Simulation summary

Within r2SCAN, monoclinic Mg2CdZn3O6 in Cm, No. 8 is found to have a shortest distance from Cd to its first shell of neighbours of 2.157 Å and a longest distance from Cd to its first shell of neighbours of 2.174 Å.

Within PBEsol, monoclinic Au3Cd2 in C2/m, No. 12 is found to have a shortest distance from Cd to its first shell of neighbours of 2.877 Å and a longest distance from Cd to its first shell of neighbours of 3.026 Å.